{"formula": "TiPtS3Se", "sg": "Cm", "case": "neutral Ti vacancy, 36-atom cell, from the pure elements", "xc": "PET-OMat-S (machine-learned potential)", "remark": "doubtful: it includes the strain energy of another functional's geometry", "defect formation enthalpy ΔHf [eV]": 5.32}
{"formula": "Ti4PdS8", "sg": "#119", "case": "Pd_Ti^×, relative to the pure elements, supercell of 26 atoms", "xc": "PET-OMat-S (machine-learned potential)", "defect formation enthalpy ΔHf [eV]": 3.20}
{"formula": "Zr2IrPtSi2", "sg": "Pmn21", "case": "neutral Zr-on-Ir antisite, 24-atom cell, from the pure elements", "xc": "r2SCAN+rVV10", "defect formation enthalpy ΔHf [eV]": 2.38}
{"formula": "In7GaSe7S", "sg": "#6", "case": "V_In^× (site 5 of 7), relative to the pure elements, supercell of 32 atoms", "xc": "r2SCAN+D3(BJ)", "defect formation enthalpy ΔHf [eV]": 2.94}
{"formula": "Hf5Co2Au", "sg": "#140", "case": "Hf_i^×, relative to the pure elements, supercell of 32 atoms", "xc": "LDA", "remark": "doubtful: it includes the strain energy of another functional's geometry", "defect formation enthalpy ΔHf [eV]": 1.02}
{"formula": "Y10In3Te3", "sg": "#189", "case": "V_Te^×, relative to the pure elements, supercell of 32 atoms", "xc": "HSE06", "remark": "doubtful: it includes the strain energy of another functional's geometry", "defect formation enthalpy ΔHf [eV]": 4.30}
{"formula": "Rh5PdSe8", "sg": "I-4m2", "case": "neutral Se-on-Rh antisite (6-fold site), 28-atom cell, from the pure elements", "xc": "r2SCAN+SOC", "remark": "doubtful: it includes the strain energy of another functional's geometry", "defect formation enthalpy ΔHf [eV]": 2.13}
{"formula": "GaAl4P2As3", "sg": "#44", "case": "V_Al^× (site 2 of 4), relative to the pure elements, supercell of 30 atoms", "xc": "BEEF-vdW", "remark": "doubtful", "defect formation enthalpy ΔHf [eV]": 4.36}
{"formula": "Rh3Cu5", "sg": "#166", "case": "V_Cu^× (site 1 of 3), Cu-rich limit, 32-atom supercell", "xc": "SevenNet-l3i5 (machine-learned potential)", "defect formation enthalpy ΔHf [eV]": 1.15}
{"formula": "Sr2IrZn7", "sg": "#115", "case": "V_Zn^× (site 3 of 5), relative to the pure elements, supercell of 30 atoms", "xc": "PBEsol", "defect formation enthalpy ΔHf [eV]": 1.13}
{"formula": "MgCdZn2O4", "sg": "#121", "case": "V_Mg^×, relative to the pure elements, supercell of 32 atoms", "xc": "HSE06", "remark": "doubtful: it includes the strain energy of another functional's geometry", "defect formation enthalpy ΔHf [eV]": 9.22}
{"formula": "In5P2Sb3", "sg": "#8", "case": "Sb_In^× (site 3 of 5), relative to the pure elements, supercell of 40 atoms", "xc": "PBEsol", "defect formation enthalpy ΔHf [eV]": 1.34}
{"formula": "Sn3GeO8", "sg": "#71", "case": "Ge_Sn^× (site 1 of 2), relative to the pure elements, supercell of 24 atoms", "xc": "SCAN", "remark": "doubtful: it includes the strain energy of another functional's geometry", "defect formation enthalpy ΔHf [eV]": 0.77}
{"formula": "Ta2IrAl3", "sg": "#194", "case": "V_Ir^×, relative to the pure elements, supercell of 36 atoms", "xc": "PET-OMAD-S (machine-learned potential)", "defect formation enthalpy ΔHf [eV]": 3.22}
{"formula": "PtAgBi2O6", "sg": "#146", "case": "V_O^× (4-fold site), relative to the pure elements, supercell of 30 atoms", "xc": "r2SCAN", "defect formation enthalpy ΔHf [eV]": 1.56}
{"formula": "PdRh2S4", "sg": "#141", "case": "V_Rh^×, relative to the pure elements, supercell of 28 atoms", "xc": "PBEsol", "defect formation enthalpy ΔHf [eV]": 2.80}
{"formula": "Ti12InSn3", "sg": "#47", "case": "V_Sn^× (site 1 of 2), relative to the pure elements, supercell of 32 atoms", "xc": "r2SCAN+SOC", "defect formation enthalpy ΔHf [eV]": 4.50}
{"formula": "SnSi5", "sg": "#156", "case": "V_Sn^× (site 1 of 2), Sn-rich limit, 36-atom supercell", "xc": "PBEsol", "defect formation enthalpy ΔHf [eV]": 1.16}
{"formula": "Pb4S3Se", "sg": "#10", "case": "Se_S^× (site 2 of 3), relative to the pure elements, supercell of 32 atoms", "xc": "MACE-MPA-0 (machine-learned potential)", "remark": "doubtful: it includes the strain energy of another functional's geometry", "defect formation enthalpy ΔHf [eV]": 0.00}
{"formula": "CuMnZrS4", "sg": "#74", "case": "Cu_Zr^×, relative to the pure elements, supercell of 28 atoms", "xc": "r2SCAN", "defect formation enthalpy ΔHf [eV]": 5.43}
{"formula": "MgCu6Al", "sg": "#187", "case": "V_Cu^× (site 1 of 2), relative to the pure elements, supercell of 24 atoms", "xc": "r2SCAN", "defect formation enthalpy ΔHf [eV]": 0.84}
{"formula": "Ta2WRu9", "sg": "#123", "case": "W_Ru^× (site 1 of 4), relative to the pure elements, supercell of 48 atoms", "xc": "r2SCAN", "defect formation enthalpy ΔHf [eV]": 0.71}
{"formula": "Pt3S4Te2", "sg": "#12", "case": "V_Te^×, relative to the pure elements, supercell of 27 atoms", "xc": "PET-MAD-S 1.6 (machine-learned potential)", "remark": "doubtful: it includes the strain energy of another functional's geometry", "defect formation enthalpy ΔHf [eV]": 1.80}
{"formula": "Nb5W2Mo5", "sg": "#12", "case": "V_Mo^× (next to 2 Mo and 6 Nb), relative to the pure elements, supercell of 36 atoms", "xc": "PET-OMAD-S (machine-learned potential)", "defect formation enthalpy ΔHf [eV]": 3.24}